DFT results

Fe5Pt4Ni (space group P4/mmm), -0.75% uniaxial strain along [001] | hybrid DFT (HSE06) | calculated VBM–CBM gap: 0.00 eV
Li₂MnSiSe₄ (space group I4̄2m) | hybrid DFT (HSE06) | calculated VBM–CBM gap: 2.73 eV
CrAsSe (space group Pca21), spins up-up-down-down | M06-SX | calculated VBM–CBM gap: 1.86 eV
cesium gallium telluride (CsGaTe₂) (space group Ama2) | HSEsol | calculated VBM–CBM gap: 2.22 eV
Zr3Zn4Si2 (space group P-62m) | hybrid DFT (HSE06) | calculated VBM–CBM gap: 0.00 eV
Sc4Ir3 (space group R-3m), -0.5% uniaxial strain along [11-20] | hybrid DFT (HSE06) | calculated VBM–CBM gap: 0.00 eV
cesium potassium sulfide (CsKS) (space group Pnma), on the lattice of RbKS | DD-PBE0 | calculated VBM–CBM gap: 4.46 eV
Y3Co4As4 (space group Immm) | optB88-vdW | calculated VBM–CBM gap: 0.00 eV
potassium lanthanum niobium oxide (KLa₂NbO₆) (space group R3) | DD-PBE0 | calculated VBM–CBM gap: 5.96 eV
C₁₀H₈I₂N₂Pt (space group C2/c), at 1 GPa | r²SCAN+D3(BJ)-ATM | calculated VBM–CBM gap: 1.74 eV
intermetallic MoPt (space group Pmma), +3% biaxial strain in the (001) plane | HSEsol | calculated VBM–CBM gap: 0.00 eV
Fe2Si (space group P-3m1), +0.5% biaxial strain in the (0001) plane | PBEsol+DMFT | calculated VBM–CBM gap: 0.00 eV